DFT results

Crystal  System  Functional  Remark  Oxygen-17 quadrupolar coupling C_Q [MHz]
InGaZnO4 in the amorphous phase  O atom (bonded to 1 In and 2 Ga at 1.83 to 2.24 Å), pristine structure from quench run 1  HSE06 on r2SCAN geometries  such values missed their lab check; a learned potential made the glass  5.87
amorphous In-Ga-Zn oxide (In:Ga:Zn = 5:1:3)  O atom (bonded to 2 In and 1 Ga at 1.91 to 2.15 Å), defect-free, quenched sample 3  LAK on r2SCAN geometries  such values missed their lab check; a learned potential made the glass  4.89